Compound, Case, Method, Remark, C_Q(¹¹⁵In) [MHz]
amorphous In-Zn oxide (In:Zn = 1:1), "In atom (bonded to 6 O; 3.64 Å from the defect) at interstitial H (charge -1; as a hydroxyl; nearest metals Zn at 2.0 Å, In at 2.4 Å, In at 2.7 Å, In at 2.7 Å and In at 3.0 Å)", LAK on r2SCAN geometries, "such values missed their lab check, which had only other elements; a learned potential made the glass; metals trap two of the electrons, and in HSE06 such forms are almost never as stable as charge +1", -122